Task: estimate the HSE06 + spin-orbit coupling result for In0.625Al0.375Sb/In0.75Al0.25Sb on In0.75Al0.25Sb(001).
Answer: electron barrier from the first layer into the second -0.127 eV, hole barrier from the first layer into the second -0.0254 eV, theoretical first layer's gap 0.682 eV and theoretical second layer's gap 0.529 eV

Task: estimate the HSE06 + spin-orbit coupling result for In0.6875Al0.125Ga0.1875As0.875Sb0.125/Al0.0625In0.9375As, (001) orientation, at the in-plane lattice constant of Al0.0625In0.9375As.
Answer: electron barrier from the first layer into the second -0.100 eV, hole barrier from the first layer into the second 0.129 eV, theoretical first layer's gap 0.404 eV and theoretical second layer's gap 0.433 eV

Q: What does a dielectric-dependent hybrid + spin-orbit coupling give for β-Ga₁.₇₅In₀.₂₅O₃/β-Ga₀.₅Al₁.₅O₃, (010) orientation, at the in-plane lattice constant of β-Al₀.₅Ga₁.₅O₃?
A: The electron barrier from the first layer into the second is 1.77 eV, the theoretical first layer's gap is 4.89 eV and the theoretical second layer's gap is 6.78 eV.

Q: What does HSE06 + spin-orbit coupling give for In₀.₉₃₇₅Al₀.₀₆₂₅As₀.₃₁₂₅P₀.₆₈₇₅/InP, (001) orientation, at the in-plane lattice constant of InP?
A: The electron barrier from the first layer into the second is 0.0651 eV, the hole barrier from the first layer into the second is 0.170 eV, the theoretical first layer's gap is 1.15 eV and the theoretical second layer's gap is 1.38 eV.

Q: What does HSE06 + spin-orbit coupling give for Si0.25Ge0.75/Si on Si0.25Ge0.75(110)?
A: The electron barrier from the first layer into the second is -0.466 eV, the hole barrier from the first layer into the second is 0.432 eV, the theoretical first layer's gap is 0.943 eV and the theoretical second layer's gap is 0.909 eV.

Q: What does HSE06 + spin-orbit coupling give for Ga₀.₉₃₇₅In₀.₀₆₂₅As/Al₀.₀₆₂₅Ga₀.₉₃₇₅As₀.₇₅Sb₀.₂₅, (001) orientation, at the in-plane lattice constant of GaAs?
A: The electron barrier from the first layer into the second is 0.158 eV, the hole barrier from the first layer into the second is -0.323 eV, the theoretical first layer's gap is 1.19 eV and the theoretical second layer's gap is 1.03 eV.

Task: estimate the HSE06 + spin-orbit coupling result for InAs/AlSb₀.₇₅As₀.₂₅, (001) orientation, at the in-plane lattice constant of GaSb.
Answer: electron barrier from the first layer into the second 1.22 eV, hole barrier from the first layer into the second -0.101 eV, theoretical first layer's gap 0.263 eV and theoretical second layer's gap 1.38 eV

Task: estimate the HSE06 + spin-orbit coupling result for Ga₀.₈₁₂₅Al₀.₁₈₇₅N/Al₀.₆₂₅In₀.₃₇₅N, (0001) orientation, at the in-plane lattice constant of GaN.
Answer: electron barrier from the first layer into the second -0.613 eV and theoretical first layer's gap 3.57 eV

Task: estimate the HSE06 + spin-orbit coupling result for InP₀.₆₂₅As₀.₃₇₅/In₀.₈₁₂₅Al₀.₁₈₇₅As₀.₇₅P₀.₂₅, (001) orientation, at the in-plane lattice constant of InP.
Answer: electron barrier from the first layer into the second 0.0768 eV, hole barrier from the first layer into the second -0.0466 eV, theoretical first layer's gap 0.956 eV and theoretical second layer's gap 0.986 eV

Task: estimate the HSE06 + spin-orbit coupling result for InP/Ga₀.₃₁₂₅In₀.₆₈₇₅P, (001) orientation, at the in-plane lattice constant of InP.
Answer: electron barrier from the first layer into the second 0.0738 eV, hole barrier from the first layer into the second -0.129 eV, theoretical first layer's gap 1.38 eV and theoretical second layer's gap 1.33 eV

Task: estimate the HSE06 + spin-orbit coupling result for GaAs/Ga0.5625In0.4375As, (001) orientation, at the in-plane lattice constant of Ga0.5625In0.4375As.
Answer: electron barrier from the first layer into the second -0.229 eV, hole barrier from the first layer into the second 0.132 eV, theoretical first layer's gap 0.806 eV and theoretical second layer's gap 0.710 eV

Task: estimate the HSE06 + spin-orbit coupling result for InSb₀.₀₆₂₅As₀.₉₃₇₅/GaSb, (001) orientation, at the in-plane lattice constant of GaSb.
Answer: electron barrier from the first layer into the second 0.876 eV, hole barrier from the first layer into the second -0.495 eV, theoretical first layer's gap 0.208 eV and theoretical second layer's gap 0.589 eV

Q: What does HSE06 + spin-orbit coupling give for Ge/GaSb₀.₃₁₂₅P₀.₆₈₇₅, (110) orientation, at the in-plane lattice constant of Ge (remark: this method failed a lab check: barrier for electrons)?
A: The electron barrier from the first layer into the second is 0.345 eV.

Q: What does HSE06 + spin-orbit coupling give for GaSb/In0.25Ga0.75As0.5625Sb0.4375 on GaSb(001)?
A: The electron barrier from the first layer into the second is -0.551 eV, the hole barrier from the first layer into the second is 0.153 eV, the theoretical first layer's gap is 0.589 eV and the theoretical second layer's gap is 0.192 eV.

Q: What does a dielectric-dependent hybrid + spin-orbit coupling give for β-AlGaO3/β-Ga0.75Al1.25O3, (010) orientation, at the in-plane lattice constant of β-Ga0.75Al1.25O3?
A: The electron barrier from the first layer into the second is 0.213 eV, the theoretical first layer's gap is 6.45 eV and the theoretical second layer's gap is 6.74 eV.

Q: What does HSE06 + spin-orbit coupling give for In0.5Al0.1875Ga0.3125P/GaAs on GaAs(001)?
A: The electron barrier from the first layer into the second is -0.294 eV, the hole barrier from the first layer into the second is -0.562 eV, the theoretical first layer's gap is 2.16 eV and the theoretical second layer's gap is 1.30 eV.

Q: What does HSE06 + spin-orbit coupling give for Al₀.₆₈₇₅In₀.₃₁₂₅P/Al₀.₈₁₂₅Ga₀.₁₈₇₅As₀.₂₅P₀.₇₅, (110) orientation, at the in-plane lattice constant of Al₀.₇₅Ga₀.₂₅As?
A: The electron barrier from the first layer into the second is -0.0516 eV, the hole barrier from the first layer into the second is -0.134 eV, the theoretical first layer's gap is 2.16 eV and the theoretical second layer's gap is 1.98 eV.

Q: What does HSE06 + spin-orbit coupling give for Cd₀.₆₈₇₅Zn₀.₃₁₂₅Se/Cd₀.₅Hg₀.₅Se, (001) orientation, at the in-plane lattice constant of Zn₀.₂₅Cd₀.₇₅Se?
A: The electron barrier from the first layer into the second is -0.751 eV, the hole barrier from the first layer into the second is -0.326 eV, the theoretical first layer's gap is 1.56 eV and the theoretical second layer's gap is 0.478 eV.

Task: estimate the HSE06 + spin-orbit coupling result for Al₀.₃₁₂₅In₀.₆₈₇₅As/In₀.₉₃₇₅Ga₀.₀₆₂₅As₀.₂₅P₀.₇₅, (001) orientation, at the in-plane lattice constant of InP.
Answer: electron barrier from the first layer into the second -0.0820 eV, hole barrier from the first layer into the second 0.192 eV, theoretical first layer's gap 1.00 eV and theoretical second layer's gap 1.11 eV

Q: What does HSE06 + spin-orbit coupling give for ZnS/ZnS0.875Te0.125 on Zn0.75Cd0.25S(001)?
A: The electron barrier from the first layer into the second is -0.100 eV, the hole barrier from the first layer into the second is -0.506 eV, the theoretical first layer's gap is 3.20 eV and the theoretical second layer's gap is 2.60 eV.

Task: estimate the HSE06 + spin-orbit coupling result for AlP/Ga0.6875In0.3125P, (001) orientation, at the in-plane lattice constant of Ga0.6875In0.3125P.
Answer: electron barrier from the first layer into the second 0.610 eV, hole barrier from the first layer into the second -0.498 eV, theoretical first layer's gap 2.03 eV and theoretical second layer's gap 2.14 eV

Q: What does HSE06 + spin-orbit coupling give for In₀.₃₇₅Al₀.₂₅Ga₀.₃₇₅As/Ga₀.₆₂₅In₀.₃₇₅As, (001) orientation, at the in-plane lattice constant of InP?
A: The electron barrier from the first layer into the second is -0.261 eV, the hole barrier from the first layer into the second is -0.135 eV, the theoretical first layer's gap is 0.997 eV and the theoretical second layer's gap is 0.602 eV.

Task: estimate the HSE06 + spin-orbit coupling result for GaN/Ga₀.₁₈₇₅Al₀.₈₁₂₅N, (0001) orientation, at the in-plane lattice constant of AlN.
Answer: electron barrier from the first layer into the second 1.07 eV, theoretical first layer's gap 3.32 eV and theoretical second layer's gap 5.18 eV

Task: estimate the HSE06 + spin-orbit coupling result for Ga0.8125Al0.1875N/Ga0.5625Al0.4375N, (101̄0) orientation, at the in-plane lattice constant of Ga0.8125Al0.1875N.
Answer: electron barrier from the first layer into the second 0.251 eV, theoretical first layer's gap 3.62 eV and theoretical second layer's gap 4.04 eV